According to HSE06 ΔSCF on r2SCAN+rVV10 geometries, a surface Al atom (bonded to 3 N, and to I of the adsorbate; 0.1 Å below the adsorbate-free surface's top heavy atom) beside reacted SiH2I2 (split into H2ISi (on Al and N) and I (on Al)) on clean (10-10) surface of AlN (adsorbed at a surface density of 1.08 × 10¹⁴ per cm²) (remark: its lab check passed, but had no case like this; other products may be lower) has a core-level Al 2p3/2 binding-energy shift (relative to the substrate's own line) of 0.31 eV.
At the PBEsol ΔSCF on r2SCAN+rVV10 geometries level, a surface Al atom (bonded to 5 O, and to O of the adsorbate; 0.2 Å below the adsorbate-free surface's top heavy atom; Al-O 1.78 to 2.03 Å, Al-adsorbate O 1.81 Å) beside reacted acetylacetone (enol) (split into C5H7O2 (on Al) and H (on O)) on clean α-Al$_{2}$O$_{3}$(1-102) (adsorbed at a surface density of 0.82 × 10¹⁴ per cm²) (remark: other products may be lower) shows a core-level Al 2p3/2 binding-energy shift (relative to the substrate's own line) of 0.31 eV.